Simulation summary

a search for hops corrected in HSE06 (with a learned potential, which alone relaxed some or all structures) run on barium strontium oxide (BaSrO₂) (R3̄m) finished: HSE06-calculated migration energy E_m of H_i along the easiest route = 0.58 eV
a search for hops corrected in HSE06 (with a learned potential, which alone relaxed some or all structures) run on ZrGe₂O₆ (P3̄1m), ion: H, by: interstitial, directions: 1 finished: HSE06-calculated migration energy E_m of H_i along the easiest route = 1.41 eV
a search for hops corrected in HSE06 (with a learned potential, which alone relaxed some or all structures) run on CrTi2O6 (C2/m) (remark: here with no correction for the supercell's size) finished: HSE06-calculated migration energy E_m of H_i along the easiest route = 0.652 eV
a search for hops corrected in HSE06 (with a learned potential, which alone relaxed some or all structures) run on Sr4CaO5 (I4/m), ion: H, by: interstitial, directions: 1 finished: HSE06-calculated migration energy E_m of H_i along the easiest route = 0.54 eV
a search for hops corrected in HSE06 (with a learned potential, which alone relaxed some or all structures) run on orthorhombic LaYO3 (Pnma) finished: HSE06-calculated migration energy E_m of H_i along the easiest route = 0.342 eV
a search for hops corrected in HSE06 (with a learned potential, which alone relaxed some or all structures) run on BaSr₂MgSi₂O₈ (P3̄m1) finished: HSE06-calculated migration energy E_m of H_i along the easiest route = 0.67 eV